In₄Sn₂GaBi (P-4m2, #115) by DFT-LDA (remark: doubtful: it includes the strain energy of another functional's geometry) → formation energy per atom 0.0 eV atom⁻¹
Co₂AuCuSn₄ (P-3m1, #164) by TM (remark: doubtful: it includes the strain energy of another functional's geometry) → formation energy per atom -0.1 eV atom⁻¹
HfMn₄P₂ (P4₂/mnm, #136) by r²SCAN → formation energy per atom -0.5 eV atom⁻¹
Ta₂NbCo₉ (R-3m, #166) by MACE-MPA-0 (machine-learned potential) → formation energy per atom -0.2 eV atom⁻¹